Computed values

crystal	space group	case	method	computed VBM–CBM gap [eV]	experimental value
LaY	P-6m2	+3.6% biaxial strain in the (0001) plane, other dimensions held	PBEsol	0.00	unstrained LaY (phase not stated): band gap = 0 eV (a metal, no gap)